Simulation summary

| crystal | space group | system | method | remark | result | experiment |
|---|---|---|---|---|---|---|
| NaAlSi | P4/nmm | -2% biaxial strain in the (001) plane | PET-OMat-S (machine-learned potential) | - | wavenumber of the lowest-lying optical phonon at the Brillouin zone centre (negative if imaginary) 119.2 cm^-1 | - |
| Zr6GaAl | P-6m2 | - | HSEsol | - | density of electronic states g(E) within roughly 0.2 eV on either side of the Fermi level 0.603 states/eV per atom | - |
| In4CuAg | C2/m | - | DFT (PBEsol) | doubtful: it relaxed to a cell whose proportions differ from the given one's by over 8%; without LO-TO splitting | ω_max(Γ) 160 cm^-1 | - |
| nitrogen | C2221 | at a pressure of 1 GPa | HSE06+D3 | - | lattice parameter b 5.942 angstrom; density ρ 1.277 g/cm^3; nearest-neighbor distance averaged over all atoms 1.102 angstrom; distance from nitrogen to the closest atom in its first coordination shell 1.102 angstrom; maximum first-shell bond length around nitrogen 1.102 angstrom; volume strain ε_V -14.00 % | N (solid) at ambient pressure: density = 1.03 g/cm³ (solidified gas) |
| Ca2Ir3As4 | P4mm | -0.75% uniaxial strain along [001] | TM | doubtful | density of electronic states g(E) within roughly 0.2 eV on either side of the Fermi level 0.398 states/eV per atom | - |
| NiAgF4 | P21/c | ferromagnetic alignment | hybrid DFT (HSE06) | - | net spin moment 0.17 μ_B/atom | - |
| Nb2CSe2 | P-3m1 | - | HSE06+D3(BJ) | - | calculated band gap 0.00 eV | - |
| PdSnBiSb | Pm | - | MACE-MPA-0 (machine-learned potential) | doubtful: it relaxed to a cell whose proportions differ from the given one's by over 8%; without LO-TO splitting | ω_max(Γ) 185 cm^-1 | - |
| NbFePd4 | Cmmm | - | MACE-MPA-0 (machine-learned potential) | - | V/N 15.1 Å³ per atom | - |
| Mo2NbTa | Pmmm | (010) in-plane biaxial strain of -3% | hybrid DFT (HSE06) | - | density of electronic states g(E) within roughly 0.2 eV on either side of the Fermi level 0.587 states/eV per atom; Fermi-surface average of v_F 7.380 10⁵ m/s; ΔE vs. the undeformed cell 29.29 meV atom⁻¹; mean in-plane stress (negative in compression) -10.22 GPa | - |
| C3H3BrO2 | Cmc21 | at 3 GPa | r2SCAN+D3(BJ) | - | harmonic mean of the directional hole effective masses 2.916 m_e; median optical transition energy 8.630 eV | - |
| Ga2ZnIr2Co2Fe | P4mm | - | hybrid DFT (HSE06) | - | net spin moment 0.74 μ_B/atom | - |
| Al5GaInP7 | R3m | - | DFT (r2SCAN) | - | calculated smallest direct gap 1.898 eV | - |
| SnAg3Pd12 | P4/mmm | - | MACE-MPA-0 (machine-learned potential) | - | B_0 129 GPa | - |
| Ni5Mn | P-62m | (0001) in-plane biaxial strain of -1.5% | MACE-MPA-0 (machine-learned potential) | - | V/N 11.0 Å³ per atom | - |
| Nb3Co2RuSi3 | P3m1 | - | DFT (r2SCAN) | - | density of electronic states g(E) within roughly 0.2 eV on either side of the Fermi level 0.663 states/eV per atom | - |